Calculated properties

rev-vdW-DF2 gives AlI2 adsorbed on Al-terminated NiAl(100) (remark: an adsorbate has partly split; some starts fell apart, so it may be short-lived) a shortest bond from adsorbate Al to surface Al of 2.52 Å, a shortest bond from adsorbate I to surface Al of 2.69 Å and a longest Al-I bond length within the adsorbate of 3.07 Å.